First-principles data

[r²SCAN] BaLaNSe (space group Pca2_1): lattice parameter a = 6.859 Å, b lattice parameter = 10.80 Å, length of lattice vector c = 6.566 Å, ρ_calc = 5.040 g cm⁻³, mean distance to the closest neighbouring atom = 2.631 Å, nearest-neighbor distance averaged over Ba atoms = 2.827 Å
[GGA-PBEsol] TiTaNbCo9 (space group P4mm): lattice parameter a = 3.571 Å, length of lattice vector c = 10.69 Å
[GGA-PBEsol] Fe6CoPt (space group I4/mmm): lattice parameter a = 5.757 Å, length of lattice vector c = 5.727 Å
[r²SCAN] B2 PdCu (space group Pm-3m), Re substituting for Cu, sublattice concentration 1/16: lattice parameter a = 2.987 Å, average nearest-neighbor distance at the 8-coordinate dopant site = 2.590 Å, ΔV_atom/V_atom = 0.734 %
[r²SCAN] YPt2Ge (space group P6_3/mmc): lattice parameter a = 4.341 Å, length of lattice vector c = 9.126 Å
[r²SCAN] HfTa2MoC4 (space group I-4m2), Sn substituting for Ta (site 1 of 2), 25% Sn: lattice parameter a = 4.543 Å, length of lattice vector c = 8.959 Å, average nearest-neighbor distance at the 6-coordinate dopant site = 2.292 Å, ΔV_atom/V_atom = 3.041 %
[r²SCAN] LaPdBi2 (space group P4/nmm): lattice parameter a = 4.698 Å, length of lattice vector c = 10.01 Å, ρ_calc = 9.968 g cm⁻³, mean distance to the closest neighbouring atom = 3.061 Å, separation of the closest pair of atoms = 2.794 Å
[r²SCAN] CsAuH3 (space group I4/mmm), Ba substituting for Cs, sublattice concentration 1/6: lattice parameter a = 6.286 Å, length of lattice vector c = 8.915 Å, average nearest-neighbor distance at the 12-coordinate dopant site = 3.057 Å, ΔV_atom/V_atom = -5.808 %
[r²SCAN] TiW2CrN2 (space group P4mm): lattice parameter a = 2.979 Å, length of lattice vector c = 7.535 Å, ρ_calc = 12.31 g cm⁻³, mean distance to the closest neighbouring atom = 2.088 Å, separation of the closest pair of atoms = 1.984 Å
[r²SCAN] Ni2AuIn2 (space group P4/mbm): lattice parameter a = 6.921 Å, length of lattice vector c = 3.341 Å, ρ_calc = 11.29 g cm⁻³, mean distance to the closest neighbouring atom = 2.600 Å, separation of the closest pair of atoms = 2.549 Å
[HSE] zircon-type ZrSiO4: lattice parameter a = 6.616 Å, length of lattice vector c = 5.973 Å; vs experiment: a = 6.604, c = 6.006 Å (zircon, natural, annealed 1 h at 1100 C in borate flux, X-ray powder diffraction)
[r²SCAN] LaY4LuO9 (space group Cm): lattice parameter a = 13.97 Å, b lattice parameter = 3.523 Å, length of lattice vector c = 8.675 Å
[r²SCAN] SrRh2P2 (space group P3_221), Ir substituting for Rh (site 2 of 2), sublattice concentration 1/12: lattice parameter a = 6.730 Å, length of lattice vector c = 7.059 Å, average nearest-neighbor distance at the 4-coordinate dopant site = 2.298 Å, ΔV_atom/V_atom = -0.003 %
[r²SCAN] Cs2AgCl (space group Cmcm): lattice parameter a = 5.095 Å, b lattice parameter = 28.14 Å, length of lattice vector c = 4.984 Å, ρ_calc = 3.803 g cm⁻³, mean distance to the closest neighbouring atom = 3.310 Å, separation of the closest pair of atoms = 2.870 Å
[r²SCAN] In6GaN7 (space group R-3), Y substituting for In, sublattice concentration 1/12: lattice parameter a = 8.635 Å, length of lattice vector c = 8.008 Å, average nearest-neighbor distance at the 6-coordinate dopant site = 2.377 Å, ΔV_atom/V_atom = 1.318 %
[HSE] ordered Cs0.5Rb0.5LaO2 (space group P-6m2): lattice parameter a = 3.743 Å, length of lattice vector c = 13.45 Å, ρ_calc = 5.699 g cm⁻³, mean distance to the closest neighbouring atom = 2.615 Å, separation of the closest pair of atoms = 2.462 Å
[r²SCAN] Mg2Si (space group Pnma), Sn substituting for Mg (12-fold site), sublattice concentration 1/16: lattice parameter a = 6.987 Å, b lattice parameter = 4.206 Å, length of lattice vector c = 8.069 Å, average nearest-neighbor distance at the 12-coordinate dopant site = 3.072 Å, ΔV_atom/V_atom = 1.071 %
[r²SCAN] Ta5Rh (space group P4/mmm): lattice parameter a = 3.255 Å, length of lattice vector c = 9.768 Å, ρ_calc = 16.17 g cm⁻³, mean distance to the closest neighbouring atom = 2.810 Å, separation of the closest pair of atoms = 2.785 Å
[HSE] ordered Mg0.625Zn0.375Se (space group Cmm2): lattice parameter a = 8.266 Å, b lattice parameter = 8.269 Å, length of lattice vector c = 11.73 Å
[r²SCAN] ordered Cd0.2Hg0.4Zn0.4Se (space group Cm): lattice parameter a = 7.282 Å, b lattice parameter = 4.204 Å, length of lattice vector c = 17.53 Å
[r²SCAN] Cd3Zn5S5Se3 (space group Pm), Bi substituting for Se (next to 3 Cd and 1 Zn), 1 in 6: lattice parameter a = 6.950 Å, b lattice parameter = 3.981 Å, length of lattice vector c = 13.62 Å, average nearest-neighbor distance at the 4-coordinate dopant site = 2.741 Å, ΔV_atom/V_atom = 1.565 %
[r²SCAN] Cu2GeS2Se (space group Imm2): lattice parameter a = 3.829 Å, b lattice parameter = 11.26 Å, length of lattice vector c = 5.379 Å, ρ_calc = 4.907 g cm⁻³, mean distance to the closest neighbouring atom = 2.280 Å, average distance from Ge to its 4 nearest neighbors = 2.344 Å
[r²SCAN] Hf2Rh2In (space group P4/mbm): lattice parameter a = 7.581 Å, length of lattice vector c = 3.193 Å, ρ_calc = 12.26 g cm⁻³, mean distance to the closest neighbouring atom = 2.763 Å, separation of the closest pair of atoms = 2.714 Å
[r²SCAN] Ba2Hg (space group I4/mmm): lattice parameter a = 4.220 Å, length of lattice vector c = 15.43 Å; vs experiment: a = 4.2, c = 15.19 Å (Ba2Cd type)